Calculated properties

- RP-phase Sr4Ti3O10 with 2 Hf_Ti per 2 f.u., lowest-energy arrangement among those sampled, no residual stress, space group P21/c, a ≤ b on the ideal RP lattice, single domain, 0 K, constant-strain conditions: DFT (LDA) (remark: the same calculation in r2SCAN+rVV10 missed its lab check; the Ruddlesden-Popper cell can't hold tilts that may lower it; functionals disagree over twofold along one direction) smallest eigenvalue of the static dielectric tensor 25.6, second-largest principal static dielectric constant 146, static relative permittivity ε_r (maximum principal value) 153
- rutile TiO2 with 1 Pb for Ti and 2 interstitial H in 16 formula units, lowest arrangement found, stress-free, space group P1, the ideal rutile cell's axes a ≤ b, single domain at 0 K and fixed strain: DFT-PBEsol (remark: the same calculation in r2SCAN+rVV10 missed its lab check; the rutile cell can't hold a distortion that may lower it; the cell is polar, so this may be a frozen ferroelectric's response; the gap is narrow, which makes responses unsure; undoped rutile TiO2 comes out much too soft) smallest eigenvalue of the static dielectric tensor 119, second-largest principal static dielectric constant 126, static relative permittivity ε_r (maximum principal value) 216